According to LAK on r²SCAN geometries, a Zn atom (bonded to 3 O; to 4 O without the defect; 2.68 Å from the defect) at interstitial H (charge -1; as a hydroxyl; nearest metals Ga at 2.4 Å, Zn at 2.7 Å, In at 2.7 Å, Ga at 2.9 Å and Ga at 3.0 Å) in non-crystalline InGaZnO₄ (remark: such values missed their lab check; a learned potential made the glass; metals trap two of the electrons, and in HSE06 such forms are almost never as stable as charge +1; includes a lasting rearrangement of the glass) has a ⁶⁷Zn quadrupolar coupling constant C_Q of 52.2 MHz. According to HSE06 on r²SCAN geometries, a Zn atom (bonded to 4 O; 3.69 Å from the defect) at an O vacancy (charge 0; the missing O was bonded to 1 Ga and 2 Zn; nearest metals Ga at 1.5 Å, Zn at 1.6 Å, Zn at 2.6 Å, Ga at 2.9 Å and Zn at 3.7 Å) in amorphous multicomponent oxide with In, Ga and Zn cations in a mole ratio of 1:3:6 (remark: such values missed their lab check; a learned potential made the glass; includes a lasting rearrangement of the glass) has a ⁶⁷Zn quadrupolar coupling constant C_Q of 27.8 MHz. At the LAK on r²SCAN geometries level, a Zn atom (bonded to 4 O at 1.90 to 2.13 Å) in amorphous In-Ga-Zn oxide (In:Ga:Zn = 1:1:2) (defect-free, quenched sample 5) (remark: such values missed their lab check; a learned potential made the glass; the sign means little, as η is near 1) shows a ⁶⁷Zn quadrupolar coupling constant C_Q of 27.3 MHz.